Simulation summary

Compound; Symmetry; System; Method; Result
BaAu2SiTe3Se; No. 1; -0.8% uniaxial strain along [100]; GW (G0W0@HSE06); calculated band-gap energy 1.6 eV
InGaAl2P2Sb2; No. 6; -; DFT (PBEsol); cell volume per atom 26 Å^3/atom
Cu3Si; P2/m; on the lattice of Pt3Si; DFT (PBEsol); "average nearest-neighbor distance 2.689 Å; average Cu-site bond length (first coordination sphere) 2.730 Å"
PdAuAgCu; No. 119; -; DFT (PBEsol); bulk elastic modulus 165 GPa
Sc4IrAg3; No. 123; -; PET-OMat-S (machine-learned potential); "Hill shear modulus 33.66 GPa; E_Hill 90.12 GPa; elastic constant C11 120.4 GPa; elastic constant C12 81.38 GPa; elastic constant C13 80.14 GPa; elastic constant C33 114.7 GPa"
CoRh4Al5; No. 83; -; WC; density of states within about 0.2 eV of the Fermi energy 0.325 states/eV per atom
Mg2Cu2Al; Immm; -; r2SCAN meta-GGA; cell volume per atom 16 Å^3/atom
SeS3; P1; -; HSE06+D3; cell volume per atom 29 Å^3/atom
PdIn; No. 194; -; HSE06 hybrid DFT; minimum optical phonon frequency ω_min at the Γ point (imaginary modes negative) 119.8 1/cm
NaLiCuPS4; No. 82; +0.8% biaxial strain in the (001) plane; r2SCAN meta-GGA; ε_⊥ (normal to the (001) plane) -1.491 %
Ge3Pb3C2; No. 160; -; DFT (PBEsol); minimum optical phonon frequency ω_min at the Γ point (imaginary modes negative) 19.52 1/cm
Pd5SnSe2; I4/mmm; +1.5% biaxial strain in the (001) plane; HSE06+D3(BJ); calculated band-gap energy 0.0 eV